First-principles data

| Formula | Symmetry | Theory | Mean distance d_avg of the 2 nearest atoms from the S site [Å] |
|---|---|---|---|
| monoclinic NiPdS4Sr2 | C2/m | r²SCAN | 2.297 |